{"compound": "bare Ru(0001) versus amorphous SiO2 with 4.1 Si-CH3 per nm²", "system": "initial uptake of tricarbonyl(trimethylenemethane)ruthenium after the inhibitor (dimethylamino)trimethylsilane (100 Pa; a full layer wherever it stays), under 10 Pa of precursor", "method": "transition-state theory on optB88-vdW//r²SCAN+rVV10 (no better than guessing on published processes)", "remark": "r2SCAN+rVV10 missed its lab check on sticking probabilities; first steps on ideal surfaces, not a film's selectivity; one patch of a glass that a learned potential made; the slab may have a lower form; this approach missed its lab check on selectivity; uptake on Ru(0001) is rough; uptake on methylated SiO2 may be too low", "log10 of the uptake rate on Ru(0001) over that on methylated SiO2 (150 °C)": 1.3, "log10 of the uptake rate on Ru(0001) over that on methylated SiO2 (250 °C)": 0.3, "log10 of the uptake rate on Ru(0001) over that on methylated SiO2 (350 °C)": -0.3}